DFT results

Cd3BeS4 (I-42m), Br on S's site by derived from HSE06, and from a hydrogen-like model (on r2SCAN's band mass), and from the study of a defect (r2SCAN, against HSE06's band edges) → E_form of ionized Br at the CBM 1.35 eV